Simulation summary

| Formula | Method | Remark | Thermochemical threshold at 0 K [eV] |
|---|---|---|---|
| electron-induced loss of a singly charged oxygen cation from gas-phase SbOF leaving neutral SbF and 2 free electrons | r²SCAN-D4//ωB97X-D3(BJ) | not checked against measurements | 18.43 |
| the gas-phase dissociative electron attachment e⁻ + HfCp2(OMe) → HfCp(OMe)⁻ + Cp | PBE0-D3(BJ)//ωB97X-D3(BJ) | not checked against measurements | 4.07 |